DFT results

| formula | space group | system | method | remark | result |
|---|---|---|---|---|---|
| ZrSn3Se8 | P-3m1 | sheet, 1 layer | PBE+D3(BJ) | doubtful: the gap is so narrow that the bands may be inverted | electron band mass 0.40 m_e |
| wurtzite silicon carbide | - | P substitutional on Si, substituted fraction x = 1/18 | PBE | - | energy of substitution 2.4 eV |
| HfZr2Si3N8 | P1 | - | PBEsol | - | total (electronic + ionic) dielectric constant 21 |
| Co7Mo3Ti3 | No. 160 | - | PBEsol | - | DOS within ~0.4 eV of EF 1.353 states/eV per atom |
| ordered Cs0.5K0.5(101) | No. 123 | thickness t = 11.7 Å | PBEsol | - | calculated band-gap energy 0.0 eV |
| Ti8C5 | No. 166 | N substitutional on C (site 2 of 3), substituted fraction x = 1/10 | PBEsol | - | energy of substitution -2.3 eV |
| TaP4(001) | No. 15 | thickness t = 11.1 Å | MACE-MPA-0 (machine-learned potential) | - | surface energy 1.0 J m⁻² |
| CoAlO3 | R-3 | (0001) surface, 8.6 Å film | PBEsol | - | EA 5.6 eV |
| Cr2CuSe4 | No. 141 | Ag substitutional on Cu, substituted fraction x = 1/4 | PBEsol | - | DOS within ~0.4 eV of EF 0.353 states/eV per atom; spin polarization near the Fermi level 66.43 %; total spin magnetic moment of the cell 20.54 μ_B; maximum site-projected spin moment 2.614 μ_B |
| α-lithium aluminate(11-20) | - | thickness t = 12.7 Å | PW91 | - | ionization potential (IP) 5.9 eV |
| SnHfS4 | No. 164 | Se substitutional on S (next to 3 Hf), substituted fraction x = 1/16 | PBE+D3(BJ) | - | a 3.644 Å; lattice parameter c 11.60 Å; ⟨d⟩ from the doped site to its 3 NNs 2.673 Å; lattice volume change on a per-atom basis 0.802 % |
| ScGaN2 | Pmmn | - | PBEsol | - | mass density 5.729 g/cm³; average nearest-neighbor distance 2.130 Å; a 3.082 Å; b lattice parameter 4.438 Å; lattice parameter c 6.047 Å; average nearest-neighbor distance around Ga (CN = 6) 2.154 Å |